Computed values

Q: What does PBEsol give for tetragonal Ni3Pt3CoMn (P-4m2, No. 115)?
A: The magnetization M is 1.1 μB/atom.

Task: estimate the PBE result for rhombohedral FeRuBi2O6 (R3, No. 146) (under biaxial strain of -1.5% in the (0001) plane).
Answer: magnetization M 0.4 μB/atom

Q: What does r2SCAN give for half-Heusler BiPtDy ((001) plane strained biaxially by +1%, remaining dimensions unchanged) (remark: doubtful: the cells may be in different spin or electronic states, so their differences needn't come from the stated change)?
A: The magnetization M is 1.6 μB/atom.

Q: What does r2SCAN give for tetragonal Cd2VGe (P4/mmm, No. 123)?
A: The magnetization M is 0.7 μB/atom.

Q: What does PBEsol give for orthorhombic CoY2BaO5 (Immm, No. 71)?
A: The magnetization M is 0.2 μB/atom.

Q: What does PBE give for orthorhombic AlNiLa (Pnma, No. 62)?
A: The magnetization M is 0.0 μB/atom.

Task: estimate the PBEsol result for monoclinic TaMnO2S2 (Pm, No. 6) (pressure: 8 GPa).
Answer: magnetization M 0.5 μB/atom

Task: estimate the PBEsol result for Fe3NiB2 (Fmm2) (-2% uniaxial strain along [001]).
Answer: magnetization M 1.0 μB/atom

Task: estimate the r2SCAN result for tetragonal NiCo2Fe3 (P4/mmm, No. 123).
Answer: magnetization M 2.2 μB/atom

Q: What does r2SCAN give for MnPtAlSn (F-43m) (on the lattice of MnNiAlSn)?
A: The magnetization M is 1.0 μB/atom.

Task: estimate the r2SCAN result for Sc2FeNiO6 (P21/c).
Answer: magnetization M 0.0 μB/atom

Q: What does r2SCAN give for rhombohedral MnPd3Rb2O6 (R-3m, No. 166)?
A: The magnetization M is 0.0 μB/atom.